DFT results

Formula, Case, Functional, Remark, Result
"BPSG (Si28B6P4O75 model, Si:B:P = 14:3:2)", "reaction Si-O + NH3 → Si-NH2 + H-O of one molecule with one Si-O bond, for one reaction site picked to give a low-energy transition state, where O joining 1 P and 1 Si at 151° is displaced from Si bonded to 4 O, breaking a 1.63 Å bond", r²SCAN+rVV10, "barely checked against measurements; the glass is a bond-switching model; probably about 0.2 eV too low, to judge by coupled cluster on molecules", transition-state energy (relative to the free gas and the empty glass) 0.10 eV; activation barrier (from the molecule's lowest state beside the bond) 0.64 eV
non-crystalline HfO2 with 6.7 surface OH groups per square nanometer, "reaction O-H* + HfCp(NMe2)3 → O-Hf(C5H5)(NMe2)2* + HNMe2 (HfCp(NMe2)3 = (cyclopentadienyl)tris(dimethylamido)hafnium) at a full inhibitor layer of butyl(dimethylamino)dimethylsilane (bound by SiMe2(nBu)(NMe2) + H* → SiC6H15* + C2H7N; 2.5 per nm²), in-plane cell area 1.19 nm²", HSE06-D3(BJ)//r²SCAN+rVV10, "not checked against measurements; from a constrained structure, not a true saddle; one patch of a glass that a learned potential made", "transition-state energy (relative to the separated reactants) 5.76 eV; activation barrier (from the adsorbed state) 6.58 eV; shift of the transition-state energy by the inhibitor (inhibited less uninhibited surface, each at its best site) 7.51 eV"
pristine Cu(111), "reaction Hf(NEtMe)4 → Hf(NEtMe)3* + NEtMe* (Hf(NEtMe)4 = tetrakis(ethylmethylamido)hafnium) at a full inhibitor layer of 3-hexyne (bound by hexyne → C6H9* + ½ H2; 2.7 per nm²), in-plane cell area 1.48 nm²", rev-vdW-DF2//r²SCAN+rVV10, not checked against measurements; an unconfirmed saddle, "transition-state energy (relative to the separated reactants) 2.17 eV; activation barrier (from the adsorbed state) 2.84 eV; shift of the transition-state energy by the inhibitor (inhibited less uninhibited surface, each at its best site) 3.03 eV"
pristine W(110), "reaction [C2H5S]* + Hf(NMe2)4 → NMe2* + [C2H5S]Hf(NMe2)3 (Hf(NMe2)4 = tetrakis(dimethylamido)hafnium) at a full inhibitor layer of ethanethiol (bound by EtSH → C2H5S* + ½ H2; 6.1 per nm²), in-plane cell area 1.48 nm²", r²SCAN+rVV10, "not checked against measurements; from a constrained structure, not a true saddle", transition-state energy (relative to the separated reactants) 4.27 eV; activation barrier (from the adsorbed state) 4.82 eV
amorphous Al2O3 with 7.2 OH per nm², "reaction O-H* + Hf(NMe2)4 → O-Hf(NMe2)3* + HNMe2 (Hf(NMe2)4 = tetrakis(dimethylamido)hafnium) at a full inhibitor layer of acetylacetone (enol) (bound by Hacac + OH* → C5H7O2* + H2O; 3.6 per nm²), 1.11 nm² cell", optB88-vdW//r²SCAN+rVV10, "not checked against measurements; from a constrained structure, not a true saddle; one patch of a glass that a learned potential made; the slab has a lower form", transition-state energy (relative to the separated reactants) 0.79 eV; activation barrier (from the adsorbed state) 1.73 eV
pristine Ru(0001), "reaction Ru(EtCp)(dmpd) → C14H19Ru* + H* (by C-H scission; Ru(EtCp)(dmpd) = (2,4-dimethylpentadienyl)(ethylcyclopentadienyl)ruthenium) at a full inhibitor layer of butanal (bound by butanal → C4H7O* + ½ H2; 3.8 per nm²), less one molecule per cell,, in-plane cell area 1.57 nm²", optB88-vdW//r²SCAN+rVV10, not checked against measurements, "transition-state energy (relative to the separated reactants) -0.19 eV; activation barrier (from the adsorbed state) 0.79 eV; shift of the transition-state energy by the inhibitor (inhibited less uninhibited surface, each at its best site) 0.86 eV; reaction energy (from the separated reactants to the adsorbed products) -0.90 eV"
pristine Mo(110), "reaction MoCl5 → MoCl4* + Cl* at a full inhibitor layer of pyrrole (bound by pyrrole → C4H4N* + ½ H2; 4.6 per nm²), in-plane cell area 1.54 nm²", rev-vdW-DF2//r²SCAN+rVV10, "not checked against measurements; the inhibitors move aside, over an unknown barrier; the top may be a constrained point on the way into the layer", transition-state energy (relative to the separated reactants) -0.40 eV
non-crystalline SiO2 with 4.1 surface OH groups per square nanometer, "reaction O-H* + RuO4 → O-RuO3(OH)* at a full inhibitor layer of butyl(dimethylamino)dimethylsilane (bound by SiMe2(nBu)(NMe2) + H* → SiC6H15* + C2H7N; 2.1 per nm²), less one molecule per cell,, in-plane cell area 1.45 nm²", optB88-vdW//r²SCAN+rVV10, not checked against measurements; one patch of a glass that a learned potential made; the slab has a lower form, "transition-state energy (relative to the separated reactants) 0.94 eV; activation barrier (from the adsorbed state) 1.53 eV; shift of the transition-state energy by the inhibitor (inhibited less uninhibited surface, each at its best site) 0.41 eV; reaction energy (from the separated reactants to the adsorbed products) 0.80 eV"
a-Si3N4 with 4.3 NH2/nm² and 4.3 NH/nm², "reaction Ru(PhEt)(Et-chd) → Ru(PhEt)* + Et-chd (Ru(PhEt)(Et-chd) = (1-ethyl-1,4-cyclohexadiene)(ethylbenzene)ruthenium) at a full inhibitor layer of acetylacetone (enol) (bound by Hacac + NH2* → C5H7O2* + NH3; 3.4 per nm²), in-plane cell area 1.16 nm²", optB88-vdW//r²SCAN+rVV10, "not checked against measurements; from a constrained structure, not a true saddle; its edge-sharing tetrahedra may be unusually reactive; one patch of a glass that a learned potential made; the slab has a lower form", "transition-state energy (relative to the separated reactants) 4.50 eV; shift of the transition-state energy by the inhibitor (inhibited less uninhibited surface, each at its best site) 3.55 eV"
Cu2O(100) slab with 5.6 bridge-bonded OH per nm² (native Cu oxide model), "reaction MoOF4 → MoOF3* + F*, in-plane cell area 1.43 nm²", HSE06-D3(BJ)//r²SCAN+rVV10, r2SCAN+rVV10 missed its lab check on barriers; a lower path may exist, transition-state energy (relative to the separated reactants) -0.46 eV
methyl-terminated OSG (SiCOH) with Me/Si ≈ 0.67 (Si27C18O45H54 cell), "reaction Si-O + H2S → Si-SH + H-O of one molecule with one Si-O bond, single reaction site picked for a low TS: breaking bond 1.63 Å, first shell of attacked Si 4 O, first shell of leaving O 2 Si, angle at leaving atom 126°", r²SCAN on r²SCAN+rVV10 geometries, "barely checked against measurements; the glass is a bond-switching model; probably about 0.2 eV too low, to judge by coupled cluster on molecules", transition-state energy (relative to the free gas and the empty glass) 1.70 eV; activation barrier (from the molecule's lowest state beside the bond) 1.78 eV
pristine Pt(111), "reaction Ru(PhEt)(Et-chd) → C16H21Ru* + H* (by C-H scission; Ru(PhEt)(Et-chd) = (1-ethyl-1,4-cyclohexadiene)(ethylbenzene)ruthenium), in-plane cell area 1.07 nm²", optB88-vdW//r²SCAN+rVV10, r2SCAN+rVV10 missed its lab check on barriers; crowded by its periodic images; its electronic state is in doubt, transition-state energy (relative to the separated reactants) -1.99 eV
"amorphous H12Si108 (a-Si:H, 10 at.% H)", "reaction Si-H + HF → Si-F + H2 of one molecule with one Si-H bond, at one 1.49 Å bond picked as typical, with the attacked Si bonded to 2 H and 2 Si, and the leaving H to 1 Si", rev-vdW-DF2 on r²SCAN+rVV10 geometries, "barely checked against measurements; a learned potential made the glass; some cells of the glass have a lower form; probably about 0.2 eV too low, to judge by coupled cluster on molecules", transition-state energy (relative to the free gas and the empty glass) 1.22 eV
amorphous organosilicate dielectric (SiCOH) containing one -CH3 group per silicon atom (simulated as Si22C22O33H66), "reaction Si-CH3 + HCl → Si-Cl + CH4 of one molecule with one Si-CH3 bond, search over bonds of this kind, lowest result", r²SCAN on r²SCAN+rVV10 geometries, "barely checked against measurements; the glass is a bond-switching model; probably about 0.2 eV too low, to judge by coupled cluster on molecules", transition-state energy (relative to the free gas and the empty glass) 1.40 eV
amorphous Al2SiO5, "reaction Al-O + HF → Al-F + H-O of one molecule with one Al-O bond, at one 1.8 Å bond picked as typical, with the attacked Al bonded to 4 O, and the leaving O to 1 Si and 2 Al at angles of 92° and 138° to the bond", r²SCAN+rVV10, "barely checked against measurements; a learned potential made the glass; other bonds change too; probably about 0.2 eV too low, to judge by coupled cluster on molecules; the search is unsure in glasses with a metal", transition-state energy (relative to the free gas and the empty glass) 1.09 eV; activation barrier (from the molecule's lowest state beside the bond) 0.47 eV
hydroxylated monoclinic ZrO2 (-111) surface with a bridging OH density of 4.5 nm⁻², "reaction Ru(tmm)(CO)3 → Ru(tmm)(CO)2* + CO (Ru(tmm)(CO)3 = tricarbonyl(trimethylenemethane)ruthenium) at a full inhibitor layer of acetylacetone (enol) (bound by Hacac + OH* → C5H7O2* + H2O; 3.0 per nm²), less one molecule per cell,, in-plane cell area 1.33 nm²", r²SCAN+rVV10, not checked against measurements; a spectator ligand has slipped on or left its metal; the reference layer relaxed to a lower form, "transition-state energy (relative to the separated reactants) 1.33 eV; activation barrier (from the adsorbed state) 1.93 eV; shift of the transition-state energy by the inhibitor (inhibited less uninhibited surface, each at its best site) 0.63 eV; reaction energy (from the separated reactants to the adsorbed products) 0.99 eV; reaction energy (from the separated reactants to the separated products) 1.17 eV"
CH2-bridged OSG (SiCOH) with CH2 at 25% of the bridging sites (modeled as Si32C16O48H32), "reaction Si-O + HCl → Si-Cl + H-O of one molecule with one Si-O bond, one bond selected for low E_TS, r = 1.63 Å, θ(Si–O–Si) = 130°, nearest neighbors of attacked Si: 3 O and 1 C, of leaving O: 2 Si", r²SCAN on r²SCAN+rVV10 geometries, "barely checked against measurements; the glass is a bond-switching model; probably about 0.2 eV too low, to judge by coupled cluster on molecules; the attacked bond doesn't fully break", transition-state energy (relative to the free gas and the empty glass) 1.11 eV; activation barrier (from the molecule's lowest state beside the bond) 1.37 eV
clean (100) surface of TiN, "reaction [C2H3O2]* + WF6 → F* + [C2H3O2]WF5* at a full inhibitor layer of acetic acid (bound by AcOH → C2H3O2* + ½ H2; 5.6 per nm²), less one molecule per cell,, in-plane cell area 1.78 nm²", rev-vdW-DF2//r²SCAN+rVV10, "not checked against measurements; from a constrained structure, not a true saddle", transition-state energy (relative to the separated reactants) 0.00 eV; activation barrier (from the adsorbed state) 1.91 eV
P-doped amorphous SiO2 (PSG) with eight Si atoms for every P atom (simulation cell Si32P4O74), "reaction P=O + NH3 → P(NH2)-OH of one molecule with one P=O bond, single site picked for low TS energy, d(P=O) = 1.45 Å, attacked P coordination 4 O, double-bond O coordination 1 P", PBE0-D3(BJ) on r²SCAN+rVV10 geometries, "barely checked against measurements; the glass is a bond-switching model; probably about 0.2 eV too low, to judge by coupled cluster on molecules", transition-state energy (relative to the free gas and the empty glass) 1.14 eV
fluorosilicate glass (SiOF) with 7% F (modelled as Si36F8O68), "reaction Si-F + HF → Si-F + HF of one molecule with one Si-F bond, at one 1.58 Å bond picked for a low transition state, with the attacked Si bonded to F at 1.58, O at 1.60, O at 1.61 and O at 1.61 Å, and the leaving F to Si at 1.58 Å, the 1st of 2 such", rev-vdW-DF2 on r²SCAN+rVV10 geometries, "barely checked against measurements; the glass is a bond-switching model; probably about 0.2 eV too low, to judge by coupled cluster on molecules", transition-state energy (relative to the free gas and the empty glass) 0.95 eV; activation barrier (from the molecule's lowest state beside the bond) 1.28 eV
wurtzite-type CoO(0001) surface with a bridging OH coverage of 5.7 nm⁻² (model of the native oxide of Co), "reaction HfCp(OMe)3 → Hf(C5H5)(OMe)2* + OMe* (HfCp(OMe)3 = (cyclopentadienyl)trimethoxohafnium), in-plane cell area 1.40 nm²", r²SCAN+rVV10, this method missed its lab check on barriers; other bonds change too; the saddle may be that of another motion, transition-state energy (relative to the separated reactants) -1.75 eV
pristine Co(0001), "reaction MoO2Cl2 → MoO2Cl* + Cl* at a full inhibitor layer of aniline (bound by aniline → C6H6N* + ½ H2; 2.0 per nm²), less one molecule per cell,, in-plane cell area 1.47 nm²", optB88-vdW//r²SCAN+rVV10, "not checked against measurements; from a constrained structure, not a true saddle", transition-state energy (relative to the separated reactants) -2.39 eV; activation barrier (from the adsorbed state) 0.32 eV